First-principles data

Y2Rh3Cu (R-3m), Au substituting for Cu, 1 in 4 | optPBE-vdW (remark: doubtful: it includes the strain energy of another functional's geometry) | substitutional energy -0.3 eV
Mg3CdZn2S6 (R3m), Cl substituting for S (site 5 of 6), 1 in 18 | DFT-r2SCAN | substitutional energy 1.3 eV
AgAlSSe (I2_12_12_1, orthorhombic), substitutional Ge impurity at the Al site, 1 in 8 | r2SCAN+D3(BJ) | substitutional energy 3.1 eV
H-phase Ti2AlN, substitutional F impurity at the N site, 1 in 8 | r2SCAN+rVV10 | substitutional energy 1.1 eV
Sr2InSbO6 (P21/c), Cl substituting for O (site 3 of 3), 1 in 24 | AM05 (remark: doubtful: it includes the strain energy of another functional's geometry) | substitutional energy 2.5 eV
stibnite Sb2S3 (Pnma, orthorhombic), substitutional Au impurity at the Sb site (5-fold site), 1 in 16 | DFT-HSE06 (remark: doubtful: it includes the strain energy of another functional's geometry) | substitutional energy 1.8 eV
Ti4SnTe8 (R-3m, rhombohedral), substitutional Se impurity at the Te site (4-fold site), 1 in 16 | DFT-PBEsol | substitutional energy -0.7 eV
LaY2Ni4Zn2 (C2/m), Sc substituting for Y, 1 in 8 | DFT-r2SCAN | substitutional energy 0.0 eV
YPt6B2 (P-31m, trigonal), substitutional C impurity at the B site, 1 in 6 | DFT-HSE06 | substitutional energy 2.6 eV
chalcopyrite AgAlS2, substitutional Lu impurity at the Ag site, 1 in 8 | DFT-r2SCAN (remark: doubtful: it includes the strain energy of another functional's geometry) | substitutional energy 0.6 eV
NbWV2O8 (Cm, monoclinic), substitutional N impurity at the O site (site 4 of 8), 1 in 24 | DFT-PBEsol | substitutional energy 2.2 eV
LaRhAsO (P4/nmm), Si substituting for As, 1 in 8 | DFT-r2SCAN | substitutional energy -0.1 eV
CsCaHF2 (P4/mmm, tetragonal), substitutional Na impurity at the Ca site, 1 in 6 | SevenNet-l3i5 (machine-learned potential) | substitutional energy 2.6 eV
TiPdGe (P31m, trigonal), substitutional vanadium impurity at the Ti site, 1 in 9 | DFT-r2SCAN | substitutional energy 1.3 eV
UCo3 (C2/m, monoclinic), substitutional Rh impurity at the Co site (site 1 of 3), 1 in 27 | PET-OMat-S (machine-learned potential) | substitutional energy -0.2 eV
ordered CdS0.25Se0.75 (Pmn2_1, orthorhombic), substitutional As impurity at the Se site (site 1 of 2), 1 in 12 | SevenNet-0 (machine-learned potential) | substitutional energy 1.4 eV